Simulation summary

| Formula | Symmetry | System | Method | Remark | Surface energy σ [J m-2] |
|---|---|---|---|---|---|
| (100) ordered Cd₀.₆Zn₀.₄S surface | C2 | 4.5 Å thick layer | r2SCAN | - | 0.73 |
| (100) Al₄CoRu₃ surface | I4/mmm | 4.2 Å thick layer | HSE06 | doubtful: it includes the strain energy of another functional's geometry | 2.23 |
| (112̄0) Ni₃Pd₂Co₃ surface | R3m | 6.4 Å thick layer | r2SCAN | - | 1.96 |
| Ca2PtAu | P4/mmm | (110) surface, 12.4 Å film | r2SCAN+SOC | - | 0.79 |
| (100) Ag₃CsSe₂ surface | C2/m | 15.2 Å thick layer | LDA | doubtful: it includes the strain energy of another functional's geometry | 0.52 |
| (110) MnP-type iridium monosilicide surface | - | 9.8 Å thick layer | SOGGA | doubtful: it includes the strain energy of another functional's geometry | 2.49 |
| (110) zircon-type CrLuO₄ surface | - | 7.4 Å thick layer | HSE06 | doubtful: it includes the strain energy of another functional's geometry | 0.82 |
| (100) InMg₅ surface | Amm2 | 8.1 Å thick layer | TM | doubtful: it includes the strain energy of another functional's geometry | 0.89 |
| (010) GaInSc₃N₅ surface | Imm2 | 4.5 Å thick layer | PET-MAD-S 1.6 (machine-learned potential) | - | 1.13 |
| (100) Al₂SrTe₄ surface | I422 | 4.1 Å thick layer | r2SCAN | - | 0.21 |
| (100) Ga₂ZnMgSr surface | I4̄m2 | 6.5 Å thick layer | MACE-MPA-0 (machine-learned potential) | - | 0.78 |
| (101̄0) PbCuY surface | P6₃mc | 11.8 Å thick layer | PET-OMAD-S (machine-learned potential) | - | 1.36 |